DFT results

RPBE//rev-vdW-DF2 run on cyclo-CCHCH(O)CHCH_ads at the Ru(10-11) surface (remark: the same calculation in rev-vdW-DF2 missed its lab check) finished: formation energy (against H2O(g), CH4(g) and H2(g)) = 6.70 eV
RPBE//rev-vdW-DF2 run on SiH3 on the (321) surface of molybdenum (remark: the same calculation in rev-vdW-DF2 missed its lab check) finished: formation energy (against SiH4(g) and H2(g)) = -1.89 eV